| crystal | space group | system | method | remark | result |
|---|---|---|---|---|---|
| chalcopyrite zinc tin phosphide | - | under uniaxial strain of -1.5% in the [001] direction | GGA-PBEsol | - | average transverse strain 0.515 % |
| Al6P5As | C222 | - | WC | - | hole conductivity effective mass (directional harmonic mean) 0.311 mₑ |
| NbTeF2 | P4/mmm | ε_biax = +3.6% in the (001) plane | DFT-LDA | - | DOS near E_F (about ±0.2 eV) 0.591 states/eV per atom; mean Fermi velocity ⟨v_F⟩ 4.483 10⁵ m/s; total energy per atom referenced to zero strain 38.67 meV per atom; average in-plane normal stress (+ tensile, − compressive) 7.593 GPa |
| HfZrP2Br2 | - | two-dimensional crystal | HSE06@PBE | doubtful | electron affinity χ 4.1 eV |
| Cd3HgZnS5 | Cm | - | MACE-MPA-0 (machine-learned potential) | - | heat of formation -0.6 eV per atom |
| TiTaSiGe | Pmmm | +2% biaxial strain in the (001) plane | TPSS | - | DOS near E_F (about ±0.2 eV) 0.480 states/eV per atom |
| SiSn | Cm | -3% uniaxial strain along [010] | GGA-PBEsol | - | unit cell dimension a 14.04 angstrom; b-axis lattice constant 4.069 angstrom; unit cell dimension c 6.079 angstrom; density 4.652 g/cm^3; mean nearest-neighbour (NN) spacing 2.474 angstrom; distance from silicon to the closest atom in its first coordination shell 2.346 angstrom |
| Ca2BrI3 | P3m1 | - | SevenNet-l3i5+D3(BJ) (machine-learned potential) | without LO-TO splitting | ω_max(Γ) 201 1/cm |
| YCoGa5 | P4/mmm | - | GGA-PBE | - | average volume per atom 17 Å³/atom |
| HfMoS5 | Pmn21 | - | GGA-PBEsol | - | heat of formation -0.6 eV per atom |
| PbSnGeTe4 | - | sheet, +0.8% biaxial strain in its plane | PW91 | doubtful | work function 5.2 eV |
| Cu2TaNbO6 | R3 | - | GW (G0W0 from PBE) | - | computed electronic band gap 1.0 eV |